First-principles data

At the r2SCAN+rVV10 with HSE06 band edges level, V_Hf in HfS2 in R-3m (under the most favorable growth conditions for the defect) (remark: further charges may be stable) shows a formation energy E_f of the defect with charge +2 for a Fermi level at the top of the valence band of 2.46 eV, a formation energy E_f of the defect with charge +1 for a Fermi level at the top of the valence band of 3.13 eV, a formation energy E_f of the defect with charge 0 for a Fermi level at the top of the valence band of 3.36 eV, a formation energy E_f of the defect with charge -2 for a Fermi level at the top of the valence band of 5.45 eV and a formation energy E_f of the defect with charge -4 for a Fermi level at the top of the valence band of 8.18 eV. At the r2SCAN with HSE06 band edges level, As_Te in AgAsTeO6 in P-31c (remark: further charges may be stable) shows a no-phonon line energy for electron trapping by the defect in charge state 0 of 1.44 eV, a relaxation energy E_rel (electron capture, initial charge 0) of 0.28 eV, an average phonon energy for electron capture in charge state 0 of 57 meV, a lower bound to the Huang-Rhys S factor for electron capture at a centre in charge state 0 of 4.9, a classical activation energy for non-radiative electron capture by a centre of charge 0 of 1.21 eV and an Eem (radiative e⁻ capture, initial charge 0) of 1.16 eV.